Calculated properties

compound & space group & system & theory & remark & result \\
\hline
GaN & No. 186 & glide on (11-22) with slip vector 1/3[-1-123], glide plane in the 1.02 Å interlayer gap & HSE06 on r2SCAN geometries & not checked against measurements & unstable stacking fault energy (also relaxed sideways) 3275 mJ/m² \\
Mg & No. 194 & glide on (0001) with slip vector 1/3[1-100] & RPBE on r2SCAN geometries & not checked against measurements & unstable stacking fault energy (relaxed only along the normal) 88.6 mJ/m²; fault energy after the whole slip (relaxed only along the normal) 33.6 mJ/m² \\
AsGa & No. 216 & glide on (111) with slip vector 1/6[11-2], glide set, on the plane adjacent to a pre-existing intrinsic stacking fault, as in twinning & LDA on r2SCAN geometries & not checked against measurements & unstable stacking fault energy (relaxed only along the normal, relative to the perfect crystal) 1387 mJ/m²; fault energy after the whole slip (relaxed only along the normal, relative to the perfect crystal) 46.5 mJ/m² \\
TiGe2 & Fddd & slip by [010] on (101), between atomic planes 1.03 Å apart, axes b < a < c & RPBE on r2SCAN geometries & not checked against measurements & unstable stacking fault energy (relaxed only along the normal) 1787 mJ/m² \\
CdS & No. 186 & glide on (0001) with slip vector 1/3[1-100], glide set & PBEsol on r2SCAN geometries & not checked against measurements & unstable stacking fault energy (relaxed only along the normal) 640 mJ/m²; fault energy after the whole slip (relaxed only along the normal) 11.7 mJ/m² \\
AlSb & F-43m & slip by 1/2[1-10] on (111), in the shuffle set, with 2×10²⁰ free electrons per cm³ & HSE06 on r2SCAN geometries & not checked against measurements & unstable stacking fault energy (also relaxed sideways) 874 mJ/m² \\
Ru & No. 225 & glide on (111) with slip vector 1/6[11-2], in-plane biaxial strain of −2% (negative = compressive) & RPBE on r2SCAN geometries & not checked against measurements & unstable stacking fault energy (relaxed only along the normal) 555 mJ/m²; fault energy after the whole slip (relaxed only along the normal) -399 mJ/m² \\
InSb & No. 216 & glide on (111) with slip vector 1/6[11-2], slip between the narrowly spaced planes (glide set), 3% out-of-plane compression, p–V-type work against that constant normal stress counted & DFT-r2SCAN & not checked against measurements & unstable stacking fault energy (relaxed only along the normal) 1005 mJ/m²; fraction of the slip at the energy's maximum (relaxed only along the normal) 0.5; greatest restoring stress (relaxed only along the normal) 12.34 GPa; fault energy after the whole slip (relaxed only along the normal) 42.9 mJ/m² \\
MoC & P-6m2 & slip by 1/3[2-1-10] on (01-10) & DFT-r2SCAN & not checked against measurements & unstable stacking fault energy (relaxed only along the normal) 4202 mJ/m²; fraction of the slip at the energy's maximum (relaxed only along the normal) 0.5; greatest restoring stress (relaxed only along the normal) 45.07 GPa \\
BN & No. 186 & glide on (10-10) with slip vector 1/3[-12-10], narrowly spaced planes, interplanar spacing 0.73 Å & LDA on r2SCAN geometries & not checked against measurements & unstable stacking fault energy (relaxed only along the normal) 4930 mJ/m² \\
SiC & P63mc & slip by 1/3[-1100] on (0001), 4H polytype, in the glide set, under 2% tensile biaxial strain in the plane & PBEsol on r2SCAN geometries & not checked against measurements & unstable stacking fault energy (relaxed only along the normal) 2688 mJ/m²; fault energy after the whole slip (relaxed only along the normal) 19.3 mJ/m² \\
IrSi & No. 62 & slip on (010) with slip vector [001], 1.63 Å gap between the atomic planes sheared past each other, unit cell with b < a < c & DFT-r2SCAN & not checked against measurements & unstable stacking fault energy (relaxed only along the normal) 1593 mJ/m²; fraction of the slip at the energy's maximum (relaxed only along the normal) 0.31; greatest restoring stress (relaxed only along the normal) 19.35 GPa \\
Re & P63/mmc & slip by 1/3[-12-10] on (10-10), under 2% tensile biaxial strain in the plane & PBEsol on r2SCAN geometries & not checked against measurements & unstable stacking fault energy (relaxed only along the normal) 1212 mJ/m² \\
AsIn & No. 186 & glide on (11-22) with slip vector 1/3[-1-123], glide plane in the 1.38 Å interlayer gap & HSE06 on r2SCAN geometries & not checked against measurements; the cell has little or no gap & unstable stacking fault energy (relaxed only along the normal) 1424 mJ/m² \\
GaP & No. 216 & glide on (111) with slip vector 1/2[1-10], shuffle set, n = 10×10²⁰ cm⁻³ & DFT-r2SCAN & not checked against measurements & unstable stacking fault energy (relaxed only along the normal) 1211 mJ/m²; fraction of the slip at the energy's maximum (relaxed only along the normal) 0.5; greatest restoring stress (relaxed only along the normal) 10.21 GPa \\
InN & No. 186 & glide on (11-22) with slip vector 1/3[-1-123], glide plane in the 1.14 Å interlayer gap & DFT-r2SCAN & not checked against measurements & unstable stacking fault energy (relaxed only along the normal) 2259 mJ/m²; fraction of the slip at the energy's maximum (relaxed only along the normal) 0.75; greatest restoring stress (relaxed only along the normal) 23.17 GPa \\
InP & No. 186 & glide on (10-10) with slip vector 1/3[-12-10], glide plane in the 2.41 Å interlayer gap & HSE06 on r2SCAN geometries & not checked against measurements & unstable stacking fault energy (also relaxed sideways) 993 mJ/m² \\
AlIr & No. 221 & glide on (110) with slip vector 1/2[1-11], 2% biaxial tensile strain in the plane & PBEsol on r2SCAN geometries & not checked against measurements; the energy rises all the way to the end & unstable stacking fault energy (relaxed only along the normal) 1540 mJ/m² \\
MoSi2 & No. 139 & glide on (110) with slip vector 1/2[1-11], interplanar spacing at the slip plane 2.28 Å, 2% biaxial compressive strain in the slip plane & DFT-r2SCAN & not checked against measurements & unstable stacking fault energy (relaxed only along the normal) 2642 mJ/m²; fraction of the slip at the energy's maximum (relaxed only along the normal) 0.27; greatest restoring stress (relaxed only along the normal) 33.52 GPa \\
RuTi & No. 221 & slip on (100) with slip vector [001] & LDA on r2SCAN geometries & not checked against measurements & unstable stacking fault energy (relaxed only along the normal) 2629 mJ/m² \\
BeO & No. 186 & glide on (0001) with slip vector 1/3[1-100], glide set, εxx = εyy = −2% with z along the slip-plane normal & PBEsol on r2SCAN geometries & not checked against measurements & unstable stacking fault energy (relaxed only along the normal) 1970 mJ/m²; fault energy after the whole slip (relaxed only along the normal) 50.3 mJ/m² \\
GaRu & No. 221 & glide on (112) with slip vector 1/2[11-1] & DFT-r2SCAN & not checked against measurements & unstable stacking fault energy (relaxed only along the normal) 928 mJ/m²; fraction of the slip at the energy's maximum (relaxed only along the normal) 0.98; greatest restoring stress (relaxed only along the normal) 12.65 GPa; fault energy after the whole slip (relaxed only along the normal) 926 mJ/m² \\
CdTe & No. 216 & glide on (111) with slip vector 1/6[11-2], glide set, ε∥ = +2% (biaxial, in the slip plane, tension positive) & DFT-r2SCAN & not checked against measurements & unstable stacking fault energy (relaxed only along the normal) 460 mJ/m²; fraction of the slip at the energy's maximum (relaxed only along the normal) 0.5; greatest restoring stress (relaxed only along the normal) 5.63 GPa; fault energy after the whole slip (relaxed only along the normal) 12.6 mJ/m² \\
AlTi & No. 123 & glide on (111) with slip vector 1/6[11-2], stretched by 3% perpendicular to the plane, with the work term for that constant stress included & PBEsol on r2SCAN geometries & not checked against measurements & unstable stacking fault energy (relaxed only along the normal) 274 mJ/m²; fault energy after the whole slip (relaxed only along the normal) 181 mJ/m² \\
ZnSe & F-43m & slip by 1/6[11-2] on (111), in the glide set, with 2×10²⁰ free electrons per cm³ & HSE06 on r2SCAN geometries & not checked against measurements & unstable stacking fault energy (relaxed only along the normal) 706 mJ/m²; fault energy after the whole slip (relaxed only along the normal) 15.0 mJ/m² \\
GaSb & No. 216 & glide on (111) with slip vector 1/6[11-2], glide set, on the plane adjacent to a pre-existing intrinsic stacking fault, as in twinning & HSE06 on r2SCAN geometries & not checked against measurements; the cell has little or no gap & unstable stacking fault energy (relaxed only along the normal, relative to the perfect crystal) 1157 mJ/m²; fault energy after the whole slip (relaxed only along the normal, relative to the perfect crystal) 44.1 mJ/m² \\
Si2Zr & No. 63 & slip on (010) with slip vector [001], 1.54 Å gap between the atomic planes sheared past each other, b as the long axis and c as the short axis & PBEsol on r2SCAN geometries & not checked against measurements & unstable stacking fault energy (relaxed only along the normal) 2388 mJ/m² \\
Nb & Im-3m & slip by 1/2[1-11] on (110), under 2% compressive biaxial strain in the plane & PBEsol on r2SCAN geometries & not checked against measurements & unstable stacking fault energy (relaxed only along the normal) 680 mJ/m² \\
AlRu & No. 221 & slip on (110) with slip vector [001], stretched by 3% perpendicular to the plane, with the work term for that constant stress included & PBEsol on r2SCAN geometries & not checked against measurements & unstable stacking fault energy (relaxed only along the normal) 906 mJ/m² \\
HfN & No. 225 & glide on (110) with slip vector 1/2[1-10], stretched by 3% perpendicular to the plane, with the work term for that constant stress included & RPBE on r2SCAN geometries & not checked against measurements & unstable stacking fault energy (relaxed only along the normal) 688 mJ/m² \\
BeTe & No. 216 & glide on (110) with slip vector 1/2[1-10] & HSE06 on r2SCAN geometries & not checked against measurements; the true top may lie between two points & unstable stacking fault energy (also relaxed sideways) 876 mJ/m² \\
NbP & No. 109 & slip on (112) with slip vector [1-10], glide plane in the 1.82 Å interlayer gap & DFT-r2SCAN & not checked against measurements & unstable stacking fault energy (relaxed only along the normal) 3018 mJ/m²; fraction of the slip at the energy's maximum (relaxed only along the normal) 0.5; greatest restoring stress (relaxed only along the normal) 24.78 GPa \\